- HfF4(-111), reaction Hf(CH3)3* + F* + CH4(g) → Hf(CH3)4* + HF(g) at a top Hf atom (originally bonded to 6 F), 1.78 nm² cell: ωB97M-V//r2SCAN+rVV10 (remark: not checked against measurements) reaction energy of the ligand's uptake 3.14 eV